orthorhombic WTe₂ [Pmn2₁, no. 31] by PET-MAD-S 1.6 (machine-learned potential) (remark: doubtful: it includes the strain energy of another functional's geometry) → E_f -0.09 eV atom⁻¹ [measured: formation enthalpy -38 kJ/mol (single crystal, 298.15 K, fluorine combustion calorimetry)]
Al7AsSb6 [R3m] by PET-OMAD-S (machine-learned potential) → E_f -0.15 eV atom⁻¹
orthorhombic GeSe₂ [Ibam, no. 72] by PET-OMAD-S (machine-learned potential) (remark: doubtful: it includes the strain energy of another functional's geometry) → E_f -0.19 eV atom⁻¹ [measured: GeSe2 (phase not stated): formation enthalpy -93.2 kJ/mol, or -0.322 eV/atom (single crystal, 298.15 K, mean of two discrepant calorimetric methods, uncertainty 12 kJ/mol, fluorine combustion)]
monoclinic ordered Mg₀.₈Zn₀.₂O [C2/m, no. 12] by r2SCAN (remark: doubtful: it includes the strain energy of another functional's geometry) → E_f -2.75 eV atom⁻¹
monoclinic ordered NbWS₀.₅Se₃.₅ [Pm, no. 6] by r²SCAN+rVV10 (remark: doubtful: it includes the strain energy of another functional's geometry) → E_f -0.80 eV atom⁻¹
Li2In5Ag [I4/mmm] by PET-OMat-S (machine-learned potential) → E_f -0.16 eV atom⁻¹
Nb₃S₃TeSe₂, two-dimensional (2D) nanosheet by LDA → E_f -0.93 eV atom⁻¹
Nb2Si3C5 [R3m] by MACE-MPA-0 (machine-learned potential) → E_f -0.01 eV atom⁻¹
BaScGa8 [C2/m] by PBEsol → E_f -0.36 eV atom⁻¹
rhombohedral SrNb₃C₆ [R3m, no. 160] by PBEsol (remark: doubtful: it includes the strain energy of another functional's geometry) → E_f 0.13 eV atom⁻¹
ReWMo2P4I4 [Pm] by optB86b-vdW → E_f -0.07 eV atom⁻¹
Ni4Fe3Pt [I4/mmm] by MACE-MPA-0 (machine-learned potential) → E_f -0.10 eV atom⁻¹
orthorhombic Si₂CGe [Pmn2₁, no. 31] by revPBE (remark: doubtful: it includes the strain energy of another functional's geometry) → E_f 0.22 eV atom⁻¹
trigonal ordered TaMoS₀.₅Se₃.₅ [P3m1, no. 156] by r²SCAN+D3(BJ) → E_f -0.87 eV atom⁻¹
TaMo₃Se₅S₃, two-dimensional (2D) nanosheet by PET-OMat-S (machine-learned potential) → E_f -0.80 eV atom⁻¹
cubic AlRe₃ [Fm3̄m, no. 225] by PBEsol → E_f 0.02 eV atom⁻¹
rhombohedral Co₆NiPdSi₈ [R3, no. 146] by LDA (remark: doubtful: it includes the strain energy of another functional's geometry) → E_f -0.66 eV atom⁻¹
MnFe2Co2 [C2/m] by PET-OMat-S (machine-learned potential) → E_f 0.01 eV atom⁻¹
ZrSn3Se8, sheet by MACE-MPA-0 (machine-learned potential) → E_f -0.57 eV atom⁻¹
GeSb2SeTe3 [R3m], sheet, 1 layer by LDA (remark: doubtful: it includes the strain energy of another functional's geometry) → E_f -0.06 eV atom⁻¹
orthorhombic HfSiO₄ [Cmmm, no. 65] by PBEsol (remark: doubtful: it includes the strain energy of another functional's geometry) → E_f -3.06 eV atom⁻¹ [measured: HfSiO4 (hafnon (zircon structure), I41/amd): formation enthalpy -2050.6 kJ/mol, or -3.5422 eV/atom (298 K, drop solution calorimetry)]
orthorhombic tridymite (SiO₂) [C222₁, no. 20] by r2SCAN (remark: doubtful: it includes the strain energy of another functional's geometry) → E_f -3.05 eV atom⁻¹ [measured: SiO2 (phase not stated): formation enthalpy -910.9 kJ/mol, or -3.147 eV/atom (298 K)]
orthorhombic ordered W₀.₂₅Mo₀.₇₅O₃ [Amm2, no. 38] by PBE (remark: doubtful: it includes the strain energy of another functional's geometry) → E_f -1.90 eV atom⁻¹
monoclinic Ta₂PdS₆ [C2/m, no. 12] by PBE (remark: doubtful: it includes the strain energy of another functional's geometry) → E_f -0.90 eV atom⁻¹